Simulation summary

Within HSE06 on r²SCAN geometries, an O atom (bonded to 3 In and 1 Zn; 3.31 Å from the defect) at an O vacancy (charge 0; the missing O was bonded to 1 In, 1 Ga and 1 Zn; nearest metals In at 1.6 Å, Ga at 1.7 Å, Zn at 1.8 Å, In at 3.7 Å and Zn at 4.0 Å) in a-InGaZnO₄ at a low density of 4.75 g/cm³ (remark: such values missed their lab check; a learned potential made the glass; the sign means little, as η is near 1) is found to have a quadrupole coupling C_Q of ¹⁷O of 2.49 MHz.